First-principles data

compound	symmetry	case	method	remark	result	measured
yttrium nickel scandium oxide (YNi2ScO7)	Imma	temperature: 300	r2SCAN+U	-	maximum directional κL at room temperature from the r2SCAN+U phonon Boltzmann transport equation 4.47 W m⁻¹ K⁻¹; directionally averaged isotopically pure lattice thermal conductivity κ_lat at room temperature from the Boltzmann transport equation with r²SCAN+U 4.10 W m⁻¹ K⁻¹; Γ_4ph/Γ_total of heat-carrying phonons at room temperature (r2SCAN+U, BTE) 13.5 %; Λ50 (r2SCAN+U phonon BTE, 300 K) 16.7 nm; lattice thermal conductivity along the a axis at room temperature from the Boltzmann transport equation with r2SCAN+U 4.08 W m⁻¹ K⁻¹; r2SCAN+U phonon thermal conductivity in the b direction at room temperature from the Boltzmann transport equation 3.69 W m⁻¹ K⁻¹	-
platinum titanium oxide (Pt2TiO6)	Pbcn	temperature: 300	r2SCAN+U	-	maximum directional κL at room temperature from the r2SCAN+U phonon Boltzmann transport equation 33.03 W m⁻¹ K⁻¹; directionally averaged isotopically pure lattice thermal conductivity κ_lat at room temperature from the Boltzmann transport equation with r²SCAN+U 27.88 W m⁻¹ K⁻¹; Γ_4ph/Γ_total of heat-carrying phonons at room temperature (r2SCAN+U, BTE) 2.2 %; Λ50 (r2SCAN+U phonon BTE, 300 K) 138.7 nm; lattice thermal conductivity along the a axis at room temperature from the Boltzmann transport equation with r2SCAN+U 28.23 W m⁻¹ K⁻¹; r2SCAN+U phonon thermal conductivity in the b direction at room temperature from the Boltzmann transport equation 21.39 W m⁻¹ K⁻¹	-
AgCu3O2	R-3m	temperature: 300	r2SCAN+U	-	maximum directional κL at room temperature from the r2SCAN+U phonon Boltzmann transport equation 3.26 W m⁻¹ K⁻¹; directionally averaged isotopically pure lattice thermal conductivity κ_lat at room temperature from the Boltzmann transport equation with r²SCAN+U 2.50 W m⁻¹ K⁻¹; Γ_4ph/Γ_total of heat-carrying phonons at room temperature (r2SCAN+U, BTE) 20.8 %; Λ50 (r2SCAN+U phonon BTE, 300 K) 5.6 nm; lattice thermal conductivity along the a axis at room temperature from the Boltzmann transport equation with r2SCAN+U 2.10 W m⁻¹ K⁻¹; r2SCAN+U phonon thermal conductivity in the b direction at room temperature from the Boltzmann transport equation 2.10 W m⁻¹ K⁻¹	-
magnesium nickel oxide (Mg4NiO5)	P63/mmc	temperature: 300	r2SCAN+U	without scattering by spins	maximum directional κL at room temperature from the r2SCAN+U phonon Boltzmann transport equation 22.16 W m⁻¹ K⁻¹; directionally averaged isotopically pure lattice thermal conductivity κ_lat at room temperature from the Boltzmann transport equation with r²SCAN+U 20.60 W m⁻¹ K⁻¹; lattice thermal conductivity along the a axis at room temperature from the Boltzmann transport equation with r2SCAN+U 22.16 W m⁻¹ K⁻¹; r2SCAN+U phonon thermal conductivity in the b direction at room temperature from the Boltzmann transport equation 22.16 W m⁻¹ K⁻¹; c-axis lattice thermal conductivity at room temperature from the Boltzmann transport equation with r2SCAN+U 12.60 W m⁻¹ K⁻¹	-
NiMnCr2O6	R3	temperature: 300	r2SCAN+U	without scattering by spins	maximum directional κL at room temperature from the r2SCAN+U phonon Boltzmann transport equation 27.83 W m⁻¹ K⁻¹; directionally averaged isotopically pure lattice thermal conductivity κ_lat at room temperature from the Boltzmann transport equation with r²SCAN+U 27.03 W m⁻¹ K⁻¹; lattice thermal conductivity along the a axis at room temperature from the Boltzmann transport equation with r2SCAN+U 25.94 W m⁻¹ K⁻¹; r2SCAN+U phonon thermal conductivity in the b direction at room temperature from the Boltzmann transport equation 25.94 W m⁻¹ K⁻¹; c-axis lattice thermal conductivity at room temperature from the Boltzmann transport equation with r2SCAN+U 27.83 W m⁻¹ K⁻¹	-
magnesium nickel manganese fluoride (MgNiMnF6)	Pmn21	temperature: 300	r2SCAN+U	without scattering by spins	maximum directional κL at room temperature from the r2SCAN+U phonon Boltzmann transport equation 11.28 W m⁻¹ K⁻¹; directionally averaged isotopically pure lattice thermal conductivity κ_lat at room temperature from the Boltzmann transport equation with r²SCAN+U 7.41 W m⁻¹ K⁻¹; lattice thermal conductivity along the a axis at room temperature from the Boltzmann transport equation with r2SCAN+U 11.28 W m⁻¹ K⁻¹; r2SCAN+U phonon thermal conductivity in the b direction at room temperature from the Boltzmann transport equation 6.05 W m⁻¹ K⁻¹; c-axis lattice thermal conductivity at room temperature from the Boltzmann transport equation with r2SCAN+U 4.81 W m⁻¹ K⁻¹	-
Ag2Zn2FeP3O12	Cc	temperature: 300	r2SCAN+U	without scattering by spins	maximum directional κL at room temperature from the r2SCAN+U phonon Boltzmann transport equation 1.21 W m⁻¹ K⁻¹; directionally averaged isotopically pure lattice thermal conductivity κ_lat at room temperature from the Boltzmann transport equation with r²SCAN+U 1.10 W m⁻¹ K⁻¹; lattice thermal conductivity along the a axis at room temperature from the Boltzmann transport equation with r2SCAN+U 1.19 W m⁻¹ K⁻¹; r2SCAN+U phonon thermal conductivity in the b direction at room temperature from the Boltzmann transport equation 0.90 W m⁻¹ K⁻¹; c-axis lattice thermal conductivity at room temperature from the Boltzmann transport equation with r2SCAN+U 1.20 W m⁻¹ K⁻¹	-
delafossite CuRhO2	R-3m	temperature: 300	r2SCAN+U	-	maximum directional κL at room temperature from the r2SCAN+U phonon Boltzmann transport equation 75.49 W m⁻¹ K⁻¹; directionally averaged isotopically pure lattice thermal conductivity κ_lat at room temperature from the Boltzmann transport equation with r²SCAN+U 75.08 W m⁻¹ K⁻¹; Γ_4ph/Γ_total of heat-carrying phonons at room temperature (r2SCAN+U, BTE) 21.2 %; Λ50 (r2SCAN+U phonon BTE, 300 K) 80.3 nm; lattice thermal conductivity along the a axis at room temperature from the Boltzmann transport equation with r2SCAN+U 75.49 W m⁻¹ K⁻¹; r2SCAN+U phonon thermal conductivity in the b direction at room temperature from the Boltzmann transport equation 75.49 W m⁻¹ K⁻¹	-
gallium molybdenum fluoride (GaMoF6)	R-3	temperature: 300	r2SCAN+U+rVV10	without scattering by spins	maximum directional κL at room temperature from the r2SCAN+U phonon Boltzmann transport equation 14.95 W m⁻¹ K⁻¹; directionally averaged isotopically pure lattice thermal conductivity κ_lat at room temperature from the Boltzmann transport equation with r²SCAN+U 12.01 W m⁻¹ K⁻¹; lattice thermal conductivity along the a axis at room temperature from the Boltzmann transport equation with r2SCAN+U 10.43 W m⁻¹ K⁻¹; r2SCAN+U phonon thermal conductivity in the b direction at room temperature from the Boltzmann transport equation 10.43 W m⁻¹ K⁻¹; c-axis lattice thermal conductivity at room temperature from the Boltzmann transport equation with r2SCAN+U 14.95 W m⁻¹ K⁻¹	-
delafossite CuAlO2	R-3m	temperature: 300	r2SCAN+U	-	maximum directional κL at room temperature from the r2SCAN+U phonon Boltzmann transport equation 72.70 W m⁻¹ K⁻¹; directionally averaged isotopically pure lattice thermal conductivity κ_lat at room temperature from the Boltzmann transport equation with r²SCAN+U 62.55 W m⁻¹ K⁻¹; Γ_4ph/Γ_total of heat-carrying phonons at room temperature (r2SCAN+U, BTE) 9.2 %; Λ50 (r2SCAN+U phonon BTE, 300 K) 81.6 nm; lattice thermal conductivity along the a axis at room temperature from the Boltzmann transport equation with r2SCAN+U 56.05 W m⁻¹ K⁻¹; r2SCAN+U phonon thermal conductivity in the b direction at room temperature from the Boltzmann transport equation 56.05 W m⁻¹ K⁻¹	thermal conductivity = 3.5 W/(m K) (delafossite, 298 K, bulk material)
ζ-V2O5	C2/m	temperature: 300	r2SCAN+U	-	maximum directional κL at room temperature from the r2SCAN+U phonon Boltzmann transport equation 8.38 W m⁻¹ K⁻¹; Γ_4ph/Γ_total of heat-carrying phonons at room temperature (r2SCAN+U, BTE) 13.7 %; Λ50 (r2SCAN+U phonon BTE, 300 K) 28.1 nm; lattice thermal conductivity along the a axis at room temperature from the Boltzmann transport equation with r2SCAN+U 2.99 W m⁻¹ K⁻¹; r2SCAN+U phonon thermal conductivity in the b direction at room temperature from the Boltzmann transport equation 8.38 W m⁻¹ K⁻¹	V2O5 (Pmmn): thermal conductivity = 4.4 W/(m K) (298 K)
Zn2W3O8	P63mc	temperature: 300	r2SCAN+U	-	maximum directional κL at room temperature from the r2SCAN+U phonon Boltzmann transport equation 13.97 W m⁻¹ K⁻¹; directionally averaged isotopically pure lattice thermal conductivity κ_lat at room temperature from the Boltzmann transport equation with r²SCAN+U 11.79 W m⁻¹ K⁻¹; Γ_4ph/Γ_total of heat-carrying phonons at room temperature (r2SCAN+U, BTE) 6.5 %; Λ50 (r2SCAN+U phonon BTE, 300 K) 81.0 nm; lattice thermal conductivity along the a axis at room temperature from the Boltzmann transport equation with r2SCAN+U 13.97 W m⁻¹ K⁻¹; r2SCAN+U phonon thermal conductivity in the b direction at room temperature from the Boltzmann transport equation 13.97 W m⁻¹ K⁻¹	-
nickel manganese oxide (Ni4MnO5)	R-3m	temperature: 300	r2SCAN+U	without scattering by spins	maximum directional κL at room temperature from the r2SCAN+U phonon Boltzmann transport equation 22.47 W m⁻¹ K⁻¹; directionally averaged isotopically pure lattice thermal conductivity κ_lat at room temperature from the Boltzmann transport equation with r²SCAN+U 22.80 W m⁻¹ K⁻¹; lattice thermal conductivity along the a axis at room temperature from the Boltzmann transport equation with r2SCAN+U 22.19 W m⁻¹ K⁻¹; r2SCAN+U phonon thermal conductivity in the b direction at room temperature from the Boltzmann transport equation 22.19 W m⁻¹ K⁻¹; c-axis lattice thermal conductivity at room temperature from the Boltzmann transport equation with r2SCAN+U 22.47 W m⁻¹ K⁻¹	-
brannerite cadmium metavanadate	-	temperature: 300	r2SCAN+U	-	maximum directional κL at room temperature from the r2SCAN+U phonon Boltzmann transport equation 7.17 W m⁻¹ K⁻¹; directionally averaged isotopically pure lattice thermal conductivity κ_lat at room temperature from the Boltzmann transport equation with r²SCAN+U 4.38 W m⁻¹ K⁻¹; Γ_4ph/Γ_total of heat-carrying phonons at room temperature (r2SCAN+U, BTE) 11.1 %; Λ50 (r2SCAN+U phonon BTE, 300 K) 5.4 nm; lattice thermal conductivity along the a axis at room temperature from the Boltzmann transport equation with r2SCAN+U 3.00 W m⁻¹ K⁻¹; r2SCAN+U phonon thermal conductivity in the b direction at room temperature from the Boltzmann transport equation 7.17 W m⁻¹ K⁻¹	-
AlMoF6	R-3	temperature: 300	r2SCAN+U+rVV10	without scattering by spins	maximum directional κL at room temperature from the r2SCAN+U phonon Boltzmann transport equation 15.58 W m⁻¹ K⁻¹; directionally averaged isotopically pure lattice thermal conductivity κ_lat at room temperature from the Boltzmann transport equation with r²SCAN+U 12.83 W m⁻¹ K⁻¹; lattice thermal conductivity along the a axis at room temperature from the Boltzmann transport equation with r2SCAN+U 11.32 W m⁻¹ K⁻¹; r2SCAN+U phonon thermal conductivity in the b direction at room temperature from the Boltzmann transport equation 11.32 W m⁻¹ K⁻¹; c-axis lattice thermal conductivity at room temperature from the Boltzmann transport equation with r2SCAN+U 15.58 W m⁻¹ K⁻¹	-
Bi2NiO4	P4/ncc	temperature: 300	r2SCAN+U	-	maximum directional κL at room temperature from the r2SCAN+U phonon Boltzmann transport equation 6.43 W m⁻¹ K⁻¹; directionally averaged isotopically pure lattice thermal conductivity κ_lat at room temperature from the Boltzmann transport equation with r²SCAN+U 6.14 W m⁻¹ K⁻¹; Γ_4ph/Γ_total of heat-carrying phonons at room temperature (r2SCAN+U, BTE) 6.3 %; Λ50 (r2SCAN+U phonon BTE, 300 K) 79.3 nm; lattice thermal conductivity along the a axis at room temperature from the Boltzmann transport equation with r2SCAN+U 5.97 W m⁻¹ K⁻¹; r2SCAN+U phonon thermal conductivity in the b direction at room temperature from the Boltzmann transport equation 5.97 W m⁻¹ K⁻¹	-
magnesium nickel oxide (MgNiO3)	R-3	temperature: 300	r2SCAN+U	-	maximum directional κL at room temperature from the r2SCAN+U phonon Boltzmann transport equation 27.31 W m⁻¹ K⁻¹; directionally averaged isotopically pure lattice thermal conductivity κ_lat at room temperature from the Boltzmann transport equation with r²SCAN+U 25.14 W m⁻¹ K⁻¹; Γ_4ph/Γ_total of heat-carrying phonons at room temperature (r2SCAN+U, BTE) 3.5 %; Λ50 (r2SCAN+U phonon BTE, 300 K) 60.1 nm; lattice thermal conductivity along the a axis at room temperature from the Boltzmann transport equation with r2SCAN+U 27.31 W m⁻¹ K⁻¹; r2SCAN+U phonon thermal conductivity in the b direction at room temperature from the Boltzmann transport equation 27.31 W m⁻¹ K⁻¹	-
2H-YCuO2	P63/mmc	temperature: 300	r2SCAN+U	-	maximum directional κL at room temperature from the r2SCAN+U phonon Boltzmann transport equation 30.07 W m⁻¹ K⁻¹; directionally averaged isotopically pure lattice thermal conductivity κ_lat at room temperature from the Boltzmann transport equation with r²SCAN+U 24.31 W m⁻¹ K⁻¹; Γ_4ph/Γ_total of heat-carrying phonons at room temperature (r2SCAN+U, BTE) 11.8 %; Λ50 (r2SCAN+U phonon BTE, 300 K) 193.7 nm; lattice thermal conductivity along the a axis at room temperature from the Boltzmann transport equation with r2SCAN+U 20.75 W m⁻¹ K⁻¹; r2SCAN+U phonon thermal conductivity in the b direction at room temperature from the Boltzmann transport equation 20.75 W m⁻¹ K⁻¹	-
magnesium vanadium oxide (Mg4VO5)	I4/m	temperature: 300	r2SCAN+U	without scattering by spins	maximum directional κL at room temperature from the r2SCAN+U phonon Boltzmann transport equation 33.86 W m⁻¹ K⁻¹; directionally averaged isotopically pure lattice thermal conductivity κ_lat at room temperature from the Boltzmann transport equation with r²SCAN+U 35.00 W m⁻¹ K⁻¹; lattice thermal conductivity along the a axis at room temperature from the Boltzmann transport equation with r2SCAN+U 32.99 W m⁻¹ K⁻¹; r2SCAN+U phonon thermal conductivity in the b direction at room temperature from the Boltzmann transport equation 32.99 W m⁻¹ K⁻¹; c-axis lattice thermal conductivity at room temperature from the Boltzmann transport equation with r2SCAN+U 33.86 W m⁻¹ K⁻¹	-
thallium titanium tin oxide (Tl4TiSnO6)	Pmn21	temperature: 300	r2SCAN+U	-	maximum directional κL at room temperature from the r2SCAN+U phonon Boltzmann transport equation 1.31 W m⁻¹ K⁻¹; directionally averaged isotopically pure lattice thermal conductivity κ_lat at room temperature from the Boltzmann transport equation with r²SCAN+U 0.87 W m⁻¹ K⁻¹; Γ_4ph/Γ_total of heat-carrying phonons at room temperature (r2SCAN+U, BTE) 21.2 %; Λ50 (r2SCAN+U phonon BTE, 300 K) 5.1 nm; lattice thermal conductivity along the a axis at room temperature from the Boltzmann transport equation with r2SCAN+U 1.31 W m⁻¹ K⁻¹; r2SCAN+U phonon thermal conductivity in the b direction at room temperature from the Boltzmann transport equation 0.57 W m⁻¹ K⁻¹	-
silver copper gold oxide (Ag3Cu8AuO6)	C2/m	temperature: 300	r2SCAN+U	-	maximum directional κL at room temperature from the r2SCAN+U phonon Boltzmann transport equation 1.86 W m⁻¹ K⁻¹; directionally averaged isotopically pure lattice thermal conductivity κ_lat at room temperature from the Boltzmann transport equation with r²SCAN+U 1.58 W m⁻¹ K⁻¹; Γ_4ph/Γ_total of heat-carrying phonons at room temperature (r2SCAN+U, BTE) 22.2 %; Λ50 (r2SCAN+U phonon BTE, 300 K) 3.7 nm; lattice thermal conductivity along the a axis at room temperature from the Boltzmann transport equation with r2SCAN+U 1.80 W m⁻¹ K⁻¹; r2SCAN+U phonon thermal conductivity in the b direction at room temperature from the Boltzmann transport equation 1.55 W m⁻¹ K⁻¹	-
WBO3	R-3c	temperature: 300, grain: 20	r2SCAN+U	without scattering by spins	maximum directional κL at room temperature from the r2SCAN+U phonon Boltzmann transport equation 36.11 W m⁻¹ K⁻¹; directionally averaged isotopically pure lattice thermal conductivity κ_lat at room temperature from the Boltzmann transport equation with r²SCAN+U 36.04 W m⁻¹ K⁻¹; lattice thermal conductivity along the a axis at room temperature from the Boltzmann transport equation with r2SCAN+U 36.11 W m⁻¹ K⁻¹; r2SCAN+U phonon thermal conductivity in the b direction at room temperature from the Boltzmann transport equation 36.11 W m⁻¹ K⁻¹; c-axis lattice thermal conductivity at room temperature from the Boltzmann transport equation with r2SCAN+U 33.44 W m⁻¹ K⁻¹	-
Al2WO6	P42/mnm	temperature: 300, grain: 20	r2SCAN+U	-	maximum directional κL at room temperature from the r2SCAN+U phonon Boltzmann transport equation 15.76 W m⁻¹ K⁻¹; directionally averaged isotopically pure lattice thermal conductivity κ_lat at room temperature from the Boltzmann transport equation with r²SCAN+U 15.43 W m⁻¹ K⁻¹; Γ_4ph/Γ_total of heat-carrying phonons at room temperature (r2SCAN+U, BTE) 3.0 %; Λ50 (r2SCAN+U phonon BTE, 300 K) 64.5 nm; lattice thermal conductivity along the a axis at room temperature from the Boltzmann transport equation with r2SCAN+U 15.76 W m⁻¹ K⁻¹; r2SCAN+U phonon thermal conductivity in the b direction at room temperature from the Boltzmann transport equation 15.76 W m⁻¹ K⁻¹	-
trirutile VTa2O6	-	temperature: 300	r2SCAN+U	without scattering by spins	maximum directional κL at room temperature from the r2SCAN+U phonon Boltzmann transport equation 10.32 W m⁻¹ K⁻¹; directionally averaged isotopically pure lattice thermal conductivity κ_lat at room temperature from the Boltzmann transport equation with r²SCAN+U 9.92 W m⁻¹ K⁻¹; lattice thermal conductivity along the a axis at room temperature from the Boltzmann transport equation with r2SCAN+U 10.32 W m⁻¹ K⁻¹; r2SCAN+U phonon thermal conductivity in the b direction at room temperature from the Boltzmann transport equation 10.32 W m⁻¹ K⁻¹; c-axis lattice thermal conductivity at room temperature from the Boltzmann transport equation with r2SCAN+U 9.06 W m⁻¹ K⁻¹	-
calcium cobalt oxide (CaCo2O4)	Pmmn	temperature: 300	r2SCAN+U	-	maximum directional κL at room temperature from the r2SCAN+U phonon Boltzmann transport equation 39.47 W m⁻¹ K⁻¹; directionally averaged isotopically pure lattice thermal conductivity κ_lat at room temperature from the Boltzmann transport equation with r²SCAN+U 30.52 W m⁻¹ K⁻¹; Γ_4ph/Γ_total of heat-carrying phonons at room temperature (r2SCAN+U, BTE) 3.4 %; Λ50 (r2SCAN+U phonon BTE, 300 K) 64.7 nm; lattice thermal conductivity along the a axis at room temperature from the Boltzmann transport equation with r2SCAN+U 36.76 W m⁻¹ K⁻¹; r2SCAN+U phonon thermal conductivity in the b direction at room temperature from the Boltzmann transport equation 13.47 W m⁻¹ K⁻¹	-
barium copper oxide (BaCu2O4)	P4/mnc	temperature: 300	r2SCAN+U	-	maximum directional κL at room temperature from the r2SCAN+U phonon Boltzmann transport equation 27.41 W m⁻¹ K⁻¹; directionally averaged isotopically pure lattice thermal conductivity κ_lat at room temperature from the Boltzmann transport equation with r²SCAN+U 11.61 W m⁻¹ K⁻¹; Γ_4ph/Γ_total of heat-carrying phonons at room temperature (r2SCAN+U, BTE) 14.0 %; Λ50 (r2SCAN+U phonon BTE, 300 K) 20.3 nm; lattice thermal conductivity along the a axis at room temperature from the Boltzmann transport equation with r2SCAN+U 3.23 W m⁻¹ K⁻¹; r2SCAN+U phonon thermal conductivity in the b direction at room temperature from the Boltzmann transport equation 3.23 W m⁻¹ K⁻¹	-
neodymium manganese oxide (Nd7Mn9O28)	Pm	temperature: 300	r2SCAN+U	without scattering by spins	maximum directional κL at room temperature from the r2SCAN+U phonon Boltzmann transport equation 2.66 W m⁻¹ K⁻¹; directionally averaged isotopically pure lattice thermal conductivity κ_lat at room temperature from the Boltzmann transport equation with r²SCAN+U 2.26 W m⁻¹ K⁻¹; lattice thermal conductivity along the a axis at room temperature from the Boltzmann transport equation with r2SCAN+U 2.45 W m⁻¹ K⁻¹; r2SCAN+U phonon thermal conductivity in the b direction at room temperature from the Boltzmann transport equation 2.11 W m⁻¹ K⁻¹; c-axis lattice thermal conductivity at room temperature from the Boltzmann transport equation with r2SCAN+U 2.19 W m⁻¹ K⁻¹	-
niobium molybdenum fluoride (NbMoF8)	Cmmm	temperature: 300	r2SCAN+U+rVV10	without scattering by spins	maximum directional κL at room temperature from the r2SCAN+U phonon Boltzmann transport equation 5.32 W m⁻¹ K⁻¹; directionally averaged isotopically pure lattice thermal conductivity κ_lat at room temperature from the Boltzmann transport equation with r²SCAN+U 4.09 W m⁻¹ K⁻¹; lattice thermal conductivity along the a axis at room temperature from the Boltzmann transport equation with r2SCAN+U 5.32 W m⁻¹ K⁻¹; r2SCAN+U phonon thermal conductivity in the b direction at room temperature from the Boltzmann transport equation 1.73 W m⁻¹ K⁻¹; c-axis lattice thermal conductivity at room temperature from the Boltzmann transport equation with r2SCAN+U 5.20 W m⁻¹ K⁻¹	-
copper molybdenum oxide (Cu2MoO4)	P2/c	temperature: 300	r2SCAN+U	-	maximum directional κL at room temperature from the r2SCAN+U phonon Boltzmann transport equation 6.85 W m⁻¹ K⁻¹; directionally averaged isotopically pure lattice thermal conductivity κ_lat at room temperature from the Boltzmann transport equation with r²SCAN+U 3.40 W m⁻¹ K⁻¹; Γ_4ph/Γ_total of heat-carrying phonons at room temperature (r2SCAN+U, BTE) 25.1 %; Λ50 (r2SCAN+U phonon BTE, 300 K) 10.8 nm; lattice thermal conductivity along the a axis at room temperature from the Boltzmann transport equation with r2SCAN+U 6.32 W m⁻¹ K⁻¹; r2SCAN+U phonon thermal conductivity in the b direction at room temperature from the Boltzmann transport equation 0.93 W m⁻¹ K⁻¹	-
3R-silver cobalt oxide	-	temperature: 300, grain: 50	r2SCAN+U	-	maximum directional κL at room temperature from the r2SCAN+U phonon Boltzmann transport equation 98.19 W m⁻¹ K⁻¹; directionally averaged isotopically pure lattice thermal conductivity κ_lat at room temperature from the Boltzmann transport equation with r²SCAN+U 80.78 W m⁻¹ K⁻¹; Γ_4ph/Γ_total of heat-carrying phonons at room temperature (r2SCAN+U, BTE) 10.0 %; Λ50 (r2SCAN+U phonon BTE, 300 K) 101.3 nm; lattice thermal conductivity along the a axis at room temperature from the Boltzmann transport equation with r2SCAN+U 98.19 W m⁻¹ K⁻¹; r2SCAN+U phonon thermal conductivity in the b direction at room temperature from the Boltzmann transport equation 98.19 W m⁻¹ K⁻¹	-
Hf2V2O9	C2/m	temperature: 300	r2SCAN+U	-	maximum directional κL at room temperature from the r2SCAN+U phonon Boltzmann transport equation 4.72 W m⁻¹ K⁻¹; directionally averaged isotopically pure lattice thermal conductivity κ_lat at room temperature from the Boltzmann transport equation with r²SCAN+U 4.61 W m⁻¹ K⁻¹; Γ_4ph/Γ_total of heat-carrying phonons at room temperature (r2SCAN+U, BTE) 13.7 %; Λ50 (r2SCAN+U phonon BTE, 300 K) 22.7 nm; lattice thermal conductivity along the a axis at room temperature from the Boltzmann transport equation with r2SCAN+U 4.67 W m⁻¹ K⁻¹; r2SCAN+U phonon thermal conductivity in the b direction at room temperature from the Boltzmann transport equation 4.51 W m⁻¹ K⁻¹	-
infinite-layer SrFeO2	P4/mmm	temperature: 300	r2SCAN+U	without scattering by spins	maximum directional κL at room temperature from the r2SCAN+U phonon Boltzmann transport equation 8.78 W m⁻¹ K⁻¹; directionally averaged isotopically pure lattice thermal conductivity κ_lat at room temperature from the Boltzmann transport equation with r²SCAN+U 7.50 W m⁻¹ K⁻¹; lattice thermal conductivity along the a axis at room temperature from the Boltzmann transport equation with r2SCAN+U 8.78 W m⁻¹ K⁻¹; r2SCAN+U phonon thermal conductivity in the b direction at room temperature from the Boltzmann transport equation 8.78 W m⁻¹ K⁻¹; c-axis lattice thermal conductivity at room temperature from the Boltzmann transport equation with r2SCAN+U 4.87 W m⁻¹ K⁻¹	-